compound & case & method & remark & result \\
\hline
dried amorphous SiO2, with strained, exposed Si and 1.4 free OH per nm² & C atom (bonded to 3 H and N; C-N 1.50 Å) of intact adsorbed Hf(NEtMe)4, coverage 0.69 per nm² & PBEsol ΔSCF on r2SCAN+rVV10 geometries & not checked against measurements; one small patch, and a learned potential made the glass; the surface is metastable, as it has a lower form; at best metastable, as a reacted form is lower & C 1s core-level shift (CLS) vs. C bonded to 3 H and N in gas-phase TEMAH, averaged over 4 such atoms 0.77 eV \\
zinc at the Σ9 (221)[1-10] symmetric tilt grain boundary in fcc rhodium & solute concentration at the boundary of 1 atom/0.87 nm² & DFT (r2SCAN) & this method missed its lab check & E_seg at the most favorable segregation site, relative to a substitutional site in bulk Rh (negative if bound) -0.10 eV \\